| crystal | symmetry | theory | result |
|---|---|---|---|
| Pd3NiZrHf2As4 | Pm | r²SCAN | C44 58.1 GPa; C55 52.2 GPa; C66 75.2 GPa; C15 1.1 GPa; C25 -3.1 GPa; C35 -6.8 GPa |
| SnLa3O6 | Cmc21 | r²SCAN | DOS(E_F) 0.078 per eV per atom |
| Mn8MoSc3 | P1 | r²SCAN | C45 1.9 GPa; C46 -0.5 GPa; C56 2.9 GPa |
| AmAg2KTe4 | I4mm | r2SCAN+rVV10 | avg. Bader vol. (K) 20.9 Å3; avg. Bader vol. (Ag) 20.8 Å3; avg. Bader vol. (Am) 22.9 Å3; avg. Bader vol. (Te) 35.7 Å3 |
| Y8IrGe3Te4 | R-3m | r2SCAN+rVV10 | L* value 66; redness (a*) 5; b* value -4; colour coordinate C* (CIELAB) 7 |
| Ac2H2SeS | P-3m1 | r²SCAN | avg. Bader vol. (Ac) 23.6 Å3; avg. Bader vol. (H) 9.4 Å3; avg. Bader vol. (Se) 32.6 Å3; avg. Bader vol. (S) 28.6 Å3 |
| ZnNi2Sc2 | C2/c | r²SCAN | L* value 79; redness (a*) 0.00; b* value 2; colour coordinate C* (CIELAB) 2 |
| C16H20O3 | P-1 | r2SCAN+rVV10 shifted to the HSE06 gap | refractive index in the long-wavelength limit 1.78; optical permittivity ε_opt 3.15; n at 589 nm 1.87; Δn(λ → ∞) 0.420; optical birefringence at 589 nm 0.590; energy at which direct absorption first reaches 1 per micrometre 2.96 eV |